DFT results

At the r2SCAN meta-GGA level, an O atom (bonded to 1 In and 2 Zn; to 2 In and 2 Zn without the defect; 3.02 Å from the defect) at interstitial H (charge -1; as H on metal; nearest metals Ga at 1.6 Å, Zn at 2.0 Å, Ga at 2.7 Å, Ga at 2.8 Å and Zn at 3.0 Å) in InGaZnO$_{4}$ (amorphous, quench rate = 3 K/ps) (remark: such values missed their lab check; a learned potential made the glass; usually not the lowest form at this charge) shows a ¹⁷O quadrupolar coupling constant C_Q of 4.26 MHz and a η (EFG) of 0.58.

According to rev-vdW-DF2, Mo(NH$_{3}$)F$_{2}$* decomposition to Mo(NH$_{2}$)F$_{2}$* + H* over Mo/N-terminated β-Mo$_{2}$N(001) has a r(N···H) of the scissile bond in the transition structure of 1.33 Å, a modulus of the imaginary harmonic frequency of the transition structure on a rigid slab of 1177 cm⁻¹, a net Bader charge of the adsorbate at the transition state of -0.54 e and a zero-point energy correction to the forward activation energy of -0.16 eV.

At the r2SCAN+rVV10 level, a slab model of the orthorhombic Pca21 ZrO$_{2}$ (011) surface (free-standing, 6 cation layers) (polar axis c, 1×2 cell, with 1 × (O²⁻ added on the positive face and O²⁻ taken off on the negative face) per 76 Å² cell) (remark: not checked against measurements) shows a projection of the mid-slab polar displacement onto its bulk direction, normalized by the bulk magnitude of 104 %, a magnitude of the in-plane cation–anion polar displacement at the film center of 0.208 Å and a polar displacement of cations relative to anions at the film center, toward the positive surface of 0.217 Å.

At the transition-state theory on HSE06-D3(BJ)//r2SCAN+rVV10 level, the reaction O-H* + SiMe2(tBu)(NMe2) → O-SiMe2(tBu)* + HNMe2 (SiMe2(tBu)(NMe2) = (tert-butyl)(dimethylamino)dimethylsilane) on a-SiO$_{2}$ with a surface OH coverage of 4.1 per nm² (1.45 nm² cell, gas at 10 Pa) (remark: r2SCAN+rVV10 missed its lab check on sticking probabilities; a lower path may exist; one patch of a glass that a learned potential made; the slab has a lower form) shows an activation energy of the reaction from the adsorbed state, from the local Arrhenius slope at 250 °C of 0.89 eV, a log10 of the forward rate constant from the adsorbed state (s⁻¹) at 250 °C of 3.5, a log10 k$_{r}$ (reverse reaction, k$_{r}$ in s⁻¹) at 250 °C of -2.6 and a lg of the reactive collision probability at the surface at 250 °C of -5.8.

According to r2SCAN-D4/SMD//B3LYP-D4, the aqueous cleavage of the Si-N bond of Si(OH)3-NHSi(CH3)3 (a cluster model of SiCN) by OH⁻ (3 further explicit waters, etchant at 1 mol/L, associative path) (remark: this method missed its lab check; the change with temperature is unreliable; ωB97M-V's Si-N barriers are far below those from measured etch rates) has a log10 of the per-bond transition state theory rate in s⁻¹ at 80 °C in 1 M etchant of 4.6.

At the rev-vdW-DF2//r2SCAN+rVV10 level, tetrakis(dimethylamido)hafnium adsorbed on a full inhibitor layer of benzaldehyde (bound by benzaldehyde → C7H5O* + ½ H2; 2.5 per nm²), less one molecule per cell, on clean Ru(0001) (1.57 nm² cell) (remark: not checked against measurements; the inhibitors move aside, over an unknown barrier) shows an adsorption energy for molecular (undissociated) adsorption, negative if favorable of -0.69 eV.

At the r2SCAN+rVV10 level, Ti-doped t-ZrO$_{2}$ (P42/nmc, 12.5% Ti on cation sites) (stress-free, one quasi-random Zr28Ti4O64 cell) (remark: this method missed its lab check) shows a mean strain-clamped static permittivity, electronic plus ionic of 49.7, a lowest eigenvalue of the clamped static dielectric tensor of 19.2, a middle principal static relative permittivity at fixed strain of 60.8 and a largest principal static ε$_{r}$ at constant strain of 69.2.

At the HISS level, an O vacancy near the interface of amorphous HfO2 on amorphous InGa3Zn2O8 (0.2 Å into the amorphous HfO2 from interface 1, total charge +2, reaction: H in the O vacancy + H on a nearby anion → the vacancy + H2) (remark: one path at one site in one model; an end point may not be fully relaxed; the reactants have a lower arrangement; not checked against measurements) shows an E$_{TS}$ − E$_{IS}$ of 0.29 eV.

According to PBE0-D3(BJ), the gas-phase reaction Rh(MeCp)(chd) → Rh(cyclo[CH2CHCHCHCHCH]) + MeCpH (MeCpH: 1-methylcyclopentadiene, chd: 1,3-cyclohexadiene) (remark: not checked against measurements; a ground state's spin is unsure) has a molar enthalpy of reaction at 298 K of 350.8 kJ/mol and an entropy change of the reaction at 298 K and 1 bar of 202 J/(mol K).

At the r2SCAN+rVV10//rev-vdW-DF2 level, the bond scission of adsorbed ZnCl$_{2}$ that gives ZnCl* and Cl* on tungsten (110) (remark: the same calculation in rev-vdW-DF2 missed its lab check; no saddle was found on the path; a reactant or product has no intact minimum) shows an apparent barrier along the proposed path, referenced to the gas-phase reactant of -2.49 eV.

At the ωB97M-V//ωB97X-D3(BJ) level, the gas-phase dissociation In(O2CH)3⁺ (rearranged) → In(O2CH)2 + O2CH⁺ (rearranged) (remark: not checked against measurements) shows a ΔE of dissociation at 0 K of 1.36 eV.

According to a collision-limit estimate on r2SCAN-D4//PBE0-D3(BJ), the gas-phase reaction GaMe2(OSiH3) → GaMe(OSiH3) + Me (remark: not checked against measurements) has an upper bound on log10(k∞/s⁻¹) at 200 °C of -13.9, an upper bound on log10(k∞/s⁻¹) at 300 °C of -8.4 and an upper bound on log10(k∞/s⁻¹) at 400 °C of -4.5.

At the DFT (PBEsol) level, Mg-Si co-doped wurtzite AlN with 16.7% Mg and 16.7% Si on the cation sites (stress-free, one quasi-random Al32Mg8Si8N48 cell, single domain) (remark: the same calculation in r2SCAN+rVV10 missed its lab check) shows a piezoelectric charge constant d33 of 6.5 pm/V, a piezoelectric charge constant d31 of -2.7 pm/V, a piezoelectric charge constant d15 of -3.3 pm/V and a thin-film piezoelectric coefficient d33,f along c, substrate-clamped of 4.72 pm/V.

According to rev-vdW-DF2, CH$_{3}$CH* → CH$_{3}$* + CH* on Al/Sc-terminated Al$_{3}$Sc(111) (remark: not checked against measurements) has a reaction energy with each species adsorbed separately of 0.57 eV.

According to r2SCAN meta-GGA, (La,Si):Hf$_{0.5}$Zr$_{0.5}$O$_{2}$, tetragonal P42/nmc, 6.25% La plus 3.12% Si cation-site substitution with compensating vacancies on 1.56% of O sites (stress-free, one quasi-random Zr15Hf14La2SiO63 cell) (remark: the same calculation in r2SCAN+rVV10 missed its lab check) has a ΔE relative to the polar Pca2_1 phase of -16.7 meV per formula unit.

According to DFT (PBEsol), perovskite CaTiO3 with 4 La for Ca and 4 Al for Ti in 8 formula units (one quasi-random cell, stress-free, space group P1, pseudocubic axes a ≤ b ≤ c) (remark: not checked against measurements; the perovskite cell's tilts and polarity may come from its cation order) has an average M–X–M angle between connected octahedra of 161.2 degrees and a maximum lattice angle deviation from 90° of 0.1 degrees.